Computed values

DFT-r2SCAN gives the Pd₆Au₅Ge(0 1 0) surface (space group #71) a surface formation energy of 1.35 J/m2. PBEsol+DMFT at 600 K with a fixed double counting gives MnFeGa (space group #62) a relative DMFT spectral weight of the magnetic ions at the poorer gap edge (taken as 0 for no gap or a gap set by a wide band) of 0.00 % and a mean persistent Mn moment (DMFT) of 3.05 μB. r2SCAN+rVV10 predicts that the CaRu₂As₂(0 0 1) surface (space group #139) has a surface formation energy of 0.95 J/m2. DFT-HSE06 predicts that BaY₂F₈ (space group #23) has a calculated band-gap energy of 8.74 eV. the RPA on formation and cohesion (on r2SCAN's orbitals) predicts that C15 CaPt₂ (space group #227) has a cohesive energy in the random-phase approximation of 5.16 eV atom⁻¹ and a formation energy in the random phase approximation of -0.92 eV atom⁻¹. r2SCAN+rVV10 predicts that the (0001) surface of Mg2P2Se6 (space group R-3) has an ionisation energy of 6.27 eV. DFT-r2SCAN predicts that Nd₃Ni₂Al₅ (space group #71) (remark: 4f moments left out) has a net magnetization of 0.00 μ_B/atom. diffusion Monte Carlo on cohesion (with LDA's fixed nodes, against r2SCAN+rVV10) predicts that NH₄AlF₄ (space group #135) has a cohesive energy correction ΔE_coh from diffusion quantum Monte Carlo of -0.03 eV atom⁻¹. DFT-r2SCAN gives the HfVSi(1 1 0) surface (space group #129) a surface formation energy of 2.55 J/m2. DFT-r2SCAN predicts that Mn₃Fe₂Si₃ (space group #193) has a mean atomic volume of 12.2 Å³ per atom. DFT-HSE06 predicts that Li₃BN₂ (space group #136) has a calculated minimum direct band gap of 5.23 eV. r2SCAN+rVV10 predicts that Ca3(AsO4)2 (space group R-3m) has a shear modulus of 31 GPa and an E-modulus of 85 GPa.